Calculated properties

monoclinic zirconium vanadium sulfide (ZrVS$_{4}$) (Pc), nonmagnetic calculation
functional: DFT-PBE
calculated band gap E$_{g}$: 0.00 eV

orthorhombic vanadium silicide (VSi) (Pnma)
functional: DFT-r2SCAN
electronic density of states near the Fermi level (within about 0.4 eV): 0.770 states/eV per atom
ΔE (vs. Cmmm phase): -91.45 meV per atom